Calculated properties

In₅GaTeSe₅, isolated sheet
functional: HSE06
remark: doubtful
IP: 6.16 eV

(0 0 1) tetragonal Sc₄CSn₂ surface (I4/mmm, #139), thickness t = 7.4 Å
functional: MS0
IP: 3.80 eV

KScSe2, (11-20) film, about 14 Å thick (on the ordered crystal's own axes), with Cs for the outermost K
functional: PBEsol
IP: 3.62 eV

HfSSe, neutral vacant Hf site (next to 2 S and 4 Se) in a sheet, 36-atom host supercell
functional: PBEsol
IP: 5.90 eV

orthorhombic CsMnO4 (Pnma), (001) surface, 7.9 Å film
functional: r²SCAN+rVV10
IP: 7.47 eV

RbIn₄I₅, (100)-cut slab, ~11 Å thick ({310} of the parent cubic lattice), outermost In replaced by Tl
functional: HSE06
IP: 4.80 eV

chalcopyrite CuGaSe2 (I-42d), (110) surface, 7.9 Å film
functional: HSE06
IP: 5.85 eV

(11-20) rhombohedral CdGaAsS surface (R3m, #160), thickness t = 8.1 Å
functional: r²SCAN
IP: 5.76 eV

SnTeS₄, isolated sheet
functional: HSE06
IP: 6.40 eV

Zr2Se3Te, sheet
functional: LDA
IP: 5.48 eV

RbNaTlBi, (11-20) film, about 11 Å thick (on the ordered crystal's own axes)
functional: PBEsol
IP: 2.99 eV

(0 1 0) orthorhombic Mg₅SSe₄ surface (Immm, #71), thickness t = 10.8 Å
functional: r²SCAN+D3(BJ)
IP: 5.48 eV

Pt₂SSe₃, isolated sheet
functional: MS2
IP: 6.00 eV

(1 0 0) tetragonal Pb₃SnSe₄ surface (I4/mmm, #139), thickness t = 12.1 Å
functional: r²SCAN
IP: 4.31 eV

(1 1 0) cubic strontium hexafluorotitanate surface (Fm-3m, #225), thickness t = 9.1 Å
functional: HSE06
IP: 9.50 eV

(1 0 0) tetragonal SrB₂C₂ surface (I4/mcm, #140), thickness t = 10.8 Å
functional: HISS
IP: 4.98 eV